| Crystal | Symmetry | System | Theory | Remark | Result |
|---|---|---|---|---|---|
| GaAuMg₂Se₄(001) | I4̄2m, no. 121 | terminated by a half layer of Mg, with 2 Se beneath, from the bulk band edges | DFT-HSE06 | - | electron affinity χ 5.03 eV |
| zinc-blende AlAs | F-43m | As vacancy | DD-RSH-CAM | - | zero-phonon line for hole capture in charge state 0 1.59 eV; relaxation energy for hole capture in charge state 0 0.40 eV; average phonon energy for hole capture in charge state 0 26 meV; lower bound to the Huang-Rhys S factor for hole capture at a centre in charge state 0 15.1; classical NMP hole-capture barrier (initial charge state 0) 0.89 eV; luminescence band maximum for radiative capture of a hole by the defect with charge 0 1.19 eV |
| stannite Cu2CdGeSe4 | I-42m | (101) surface, ending in half a plane of Cd over Se, from the bulk band edges | DFT-HSE06 | - | electron affinity χ 4.53 eV |
| YLuO₃(211̄) | C2, no. 5 | terminated by 3 O, with 3 O and 3 O beneath, from the bulk band edges | DFT-HSE06 | - | electron affinity χ 1.33 eV |
| Cd2Sn2SbP3 | C2 | (001) surface, ending in half a plane of Sb over Cd, from the bulk band edges | r2SCAN+rVV10 | - | VBM depth below vacuum 4.58 eV |
| ordered CdSe₀.₂₅S₀.₇₅ | Pmn2₁, no. 31 | point defect V_S, Wyckoff position 4b at (0.25, 0.33, 0.11), most favourable chemical potential limit for the defect | r2SCAN+rVV10 with HSE06 band edges | further charges may be stable | formation energy E_f of the defect with charge +2 for a Fermi level at the top of the valence band -0.75 eV; formation energy E_f of the defect with charge +1 for a Fermi level at the top of the valence band 0.70 eV; formation energy E_f of the defect with charge 0 for a Fermi level at the top of the valence band 1.23 eV |
| ordered Mg₀.₅Zn₀.₅Te | I4̄2d, no. 122 | point defect F_Te, growth conditions most conducive to defect formation | r2SCAN+rVV10 with HSE06 band edges | - | formation energy for EF in the middle of the band gap 1.83 eV |
| Ge₃F₈(102̄) | P2₁/c, no. 14 | GeF-terminated, with F beneath | r2SCAN+rVV10 | - | cleavage energy Ecl 23.9 meV/Å^2; direction-averaged surface stress (tensile positive) 0.3 N/m |
| cubic boron nitride | - | Mg_B–Mg_B | PBE0 | - | acceptor ionization energy (-1/0) 0.90 eV; charge-state transition level (-2/-1) referenced to the VBM 2.26 eV |
| hafnium dioxide | Pca2₁, no. 29 | Si_Hf–Ti_Hf | DFT-HSE06 | the host may rearrange around Si_Hf–Ti_Hf(+2); shallow levels aren't counted | highest thermodynamically stable charge state 2 e |
| Ca2MnIr3 | R-3m | (01-12) surface, ending in Ca over 2 Ir | DFT-r2SCAN | - | work function φ 2.66 eV |
| C4H6N2O7SSr | P-1 | - | r2SCAN+rVV10 | - | E_exf per unit area 36.4 meV/Å^2; energy cost per atom of exfoliating a layer 54 meV/atom; ionization potential (IP) of the isolated layer 6.35 eV; monolayer electron affinity 2.97 eV |
| ordered TiGe₀.₂₅Si₁.₇₅ | P1̄, no. 2 | neutral point defect V_Ti, Wyckoff position 2i (0.0, 0.29, 0.45), Ti-rich limit | DFT-r2SCAN | - | formation energy E_f 2.78 eV |
| BaTi8O16 | P-1 | (010) surface, ending in half a plane of Ba over 2 O | r2SCAN+U | - | specific surface energy 0.81 J m-2 |
| Ba2ZnBi2 | Ibam | (010) surface, ending in Ba over Bi, from the bulk band edges | r2SCAN+rVV10 | - | VBM depth below vacuum 2.98 eV |
| Mg₂BO₃F | Pnma, no. 62 | point defect V_Mg, Wyckoff 4c, x = 0.13, y = 0.25, z = 0.57 | r2SCAN with HSE06 band edges | further charges may be stable | emission linewidth at 300 K for electron capture by the -1 charge state 0.86 eV |